Calculated properties

a-SiO2 slab with 4.1 surface OH per nm², reaction O-H* + Ru(tmm)(CO)3 → O-Ru(CO)3(tmm·H)* (Ru(tmm)(CO)3 = tricarbonyl(trimethylenemethane)ruthenium) at a full inhibitor layer of pivalic acid (bound by tBuCOOH + OH* → C5H9O2* + H2O; 2.8 per nm²), surface cell area 1.45 nm², p = 10 Pa
functional: transition-state theory on ωB97M-V//r²SCAN+rVV10
remark: not checked against measurements; one patch of a glass that a learned potential made; the slab has a lower form; with estimated vibrations
log10 of the surface reaction rate constant relative to the adsorbed state, k in s⁻¹, T = 250 °C: -10.2

bare Ru(0001) surface, C atom (bonded to 3 H and C, and to Ru of the surface) of intact adsorbed acetylacetone (enol), coverage 0.99 × 10¹⁴ cm⁻²
functional: r²SCAN+rVV10
shortest C–H bond: 1.09 angstrom
largest bond length d(C–H): 1.19 angstrom
length of the C–C bond: 1.48 angstrom
interatomic distance of the C-Ru bond (adsorbate to substrate): 2.46 angstrom
z − z(top heavy atom of the adsorbate-free surface): 2.5 angstrom

hydrogenated amorphous silicon carbonitride (a-SiCN:H, 39 at.% H, Si36N22C28H54 cell), reaction Si-C + NH3 → Si-NH2 + H-C of one molecule with one Si-C bond, for one 1.89 Å bond chosen to give a low-energy product, with 1 H, 1 N and 2 C around the Si under attack and 1 H plus 3 Si around the leaving C, at 90°, 110° and 146° to the bond
functional: r²SCAN on r²SCAN+rVV10 geometries
remark: not checked against measurements; the glass is a bond-switching model
reactant complex energy with respect to the isolated molecule and the empty glass: -0.26 eV

gas-phase reaction Pd(CO)3 → Pd(CO)2 + CO
functional: a collision-limit estimate on ωB97M(2)//PBE0-D3(BJ)
remark: not checked against measurements
log10 of an upper bound on the high-pressure rate constant in s⁻¹ at 200 °C: 9.2
log10 of an upper bound on the high-pressure rate constant in s⁻¹ at 300 °C: 10.6
log10 of an upper bound on the high-pressure rate constant in s⁻¹ at 400 °C: 11.6

the gas-phase reaction Be(OMe)2 → Be(OMe) + OMe
functional: PBE0-D3(BJ)
Be-O bond length to the leaving ligand in the reactant: 1.407 angstrom
total WMBO to the leaving ligand: 0.43
relaxed force constant of the dissociating bond: 383 N/m
total Bader charge of the departing ligand in the reactant complex: -0.86 e
electronic dissociation energy to unrelaxed fragments: 502 kJ mol⁻¹

Cu in Fm-3m, step along [001] on the (110) surface, unreconstructed, one layer high, from the vicinal (320) surface with terraces 6.3 Å wide
functional: r²SCAN+rVV10 on rescaled PBEsol geometries
remark: this method missed its lab check
step energy per repeat unit along the edge: 171 meV
ledge energy per unit length: 47.8 meV/Å

gas-phase reaction [ZnMe(OAc)]2 → 2 ZnMe(OAc)
functional: a collision-limit estimate on PBE0-D3(BJ)
remark: not checked against measurements
log10 of an upper bound on the high-pressure rate constant in s⁻¹ at 200 °C: 9.1
log10 of an upper bound on the high-pressure rate constant in s⁻¹ at 300 °C: 10.8
log10 of an upper bound on the high-pressure rate constant in s⁻¹ at 400 °C: 12.0

TiN(111)–orthorhombic Hf0.5Zr0.5O2–TiN(111) sandwich structure with its oxygen content raised by 5.6 atoms/nm², O atom (bonded to 2 Zr at 2.03 to 2.09 Å and 1 Hf at 2.05 Å; 3.8 Å into the orthorhombic Hf0.5Zr0.5O2 from the electrode's outer plane that the polarization points away from) in a stack
functional: PBEsol ΔSCF on r²SCAN geometries
remark: atoms' shifts narrowly missed their lab check; one small model of the interface; the oxide has a head-to-head domain wall; the shift's zero is unsure by a few tenths of an eV
O 1s photoelectron peak shift in binding energy, zeroed at the mean line 3 to 5.5 Å into the orthorhombic Hf0.5Zr0.5O2 from the metal: -0.49 eV
initial-state part of the O 1s shift (relative to the mean line 3 to 5.5 Å from the metal in the orthorhombic Hf0.5Zr0.5O2): -0.49 eV
final-state (screening) part of the O 1s shift (relative to the mean line 3 to 5.5 Å from the metal in the orthorhombic Hf0.5Zr0.5O2): 0.00 eV

diamond cubic Si in Fd-3m, Pd on Si's site, in its lowest form at each charge
functional: DFT (r2SCAN)
remark: the spin is unsure
relaxation volume of the defect with charge 0: -1.7 Å^3
minimum dE_f/dε over defect orientations for biaxial tensile strain in the (001) plane, charge state 0: -67 meV/%
max. slope of formation energy vs. (001) biaxial tensile strain across orientational variants of the defect, charge 0: 173 meV/%
dE_f/dε for uniaxial stress ∥ [110] (ε > 0 in tension, q = 0, min. over orientations): -31 meV/%
highest slope of formation energy vs. tensile strain among defect orientations, uniaxial stress along [110], charge 0: 81 meV/%

alpha-pentatantalum trisilicide in I4/mcm, #140, r2SCAN-relaxed structure
functional: r²SCAN + Boltzmann transport with a constant relaxation time
remark: this method missed its lab check on Hall coefficients for a constant mean free path
initial slope dρ_H/dB of the ordinary Hall resistivity for B ∥ a at 295 K (negative if electron-like): -4.59 ×10⁻¹⁰ m³/C
low-field ordinary Hall coefficient R_H at 295 K for B ∥ c: -7.44 ×10⁻¹⁰ m³/C
ordinary ⟨R_H⟩ (295 K, B → 0, orientation average): -5.54 ×10⁻¹⁰ m³/C

aluminum nitride (AlN) in F-43m, #216, 1/2[110](001) slip, glide plane in the 1.09 Å interlayer gap
functional: DFT (r2SCAN)
remark: not checked against measurements
unstable stacking-fault energy, also relaxed sideways: 5119 mJ/m²
normalised shear displacement at the peak of the γ-line, relaxed laterally and along the normal: 0.5

a-InGaZnO (In:Ga:Zn = 4:1:1), H atom (of a hydroxyl; nearest O at 0.967 and 2.26 Å; its O has Ga at 1.84 Å (which has 4 O), In at 2.20 Å (6 O)) at interstitial H (charge -1; as a hydroxyl; nearest metals Ga at 2.5 Å, Zn at 2.7 Å, In at 2.7 Å, Zn at 3.1 Å and In at 3.2 Å)
functional: LAK on r²SCAN geometries
remark: such values missed their lab check, which had only other elements; a learned potential made the glass; it may ionize in a larger cell; metals trap two of the electrons, and in HSE06 such forms are almost never as stable as charge +1
²H C_Q: 0.295 MHz
asymmetry parameter of the nuclear quadrupole interaction: 0.06

antipolar o-HfO2 (100) film (Pbca, freestanding, 6 cation layers thick), orientation given for a 10.0 × 5.2 × 5.0 Å bulk cell, each surface with 1 NH in place of 1 O per 26 Å²
functional: r²SCAN+rVV10
remark: not checked against measurements
in-plane polar displacement of cations relative to anions at the film centre (magnitude): 0.057 angstrom
unsigned cation–anion polar displacement along the film normal at mid-thickness: 0.000 angstrom

amorphous-phase In2O3, O atom (bonded to 3 In at 2.08 to 2.18 Å), quenched structure 2, no defects
functional: LAK on r²SCAN geometries
remark: such values missed their lab check; a learned potential made the glass
¹⁷O NMR quadrupolar coupling parameter C_Q: 2.71 MHz

4H-SiC in P63mc, C on Si's site next to a vacancy of Si, 4H polytype, charge -3, spin 1/2, on the hexagonal site of Si and the quasi-cubic site of Si, about Cs symmetry
functional: DD-PBE0 on HSE06 geometries
net unpaired spin on all carbon atoms combined: 0.95 electrons
net unpaired spin on all silicon atoms combined: 0.05 electrons

monoclinic zirconia, Rh dopant on a Zr site, spin-polarized, total moment 1 μB at charge state -4 and 0 μB at charge state -5, not the lowest-energy structure but a metastable one at charge state -4
functional: hybrid DFT (HSE06)
remark: one charge is never the lowest (negative U); it has rearranged away from the named sites
generalized coordinate change ΔQ, charge states -4/-5: 7.23 amu^½ Å
max. atomic displacement, -4/-5: 0.69 angstrom